Calculated properties

| crystal | space group | theory | calculated band gap [eV] |
|---|---|---|---|
| tetragonal B$_{3}$N$_{2}$P | I-4m2 | HSE06@PBE | 2.16 |